DFT results

| compound | symmetry | functional | highest plasma frequency of any direction [eV] | difference between the highest and the lowest plasma frequency [eV] |
|---|---|---|---|---|
| Ni4Bi13I6 | Immm | r2SCAN+rVV10 | 4.01 | 3.59 |
| LiB2C2 | P-3m1 | r2SCAN+rVV10 | 6.46 | 0.97 |
| BaRhH2 | Cmcm | r2SCAN+rVV10 | 4.81 | 4.04 |
| CsPd5BiS2 | I4mm | r2SCAN+rVV10 | 3.50 | 2.83 |